## Σ43 (335)[1-10] symmetric tilt grain boundary in rock-salt MgO
r²SCAN results
d_min(Mg-Mg): 2.56 angstrom
shortest Mg-O distance: 1.94 angstrom
d_min(O-O): 2.60 angstrom